DFT results

| crystal | system | method | remark | segregation energy from a substitutional site in bulk Mo (negative if bound) (most stable site) [eV] |
|---|---|---|---|---|
| Re impurity at the Σ9 (221)[1-10] symmetric tilt grain boundary in body-centered cubic Mo | 1 solute atom per 0.89 nm² | RPBE | the same calculation in r2SCAN missed its lab check | -0.49 |